Computed values

gaseous Zn(GeH3)Cl, name: chloro(germyl)zinc; ωB97X-D3(BJ); zero-point vibrational energy (ZPVE): 0.674 eV; lowest harmonic wavenumber ν̃_min: 81 cm-1; highest ν_harm: 2175 cm-1
gaseous HfCp2Br2, name: dibromobis(cyclopentadienyl)hafnium; ωB97X-D3(BJ); zero-point vibrational energy (ZPVE): 4.719 eV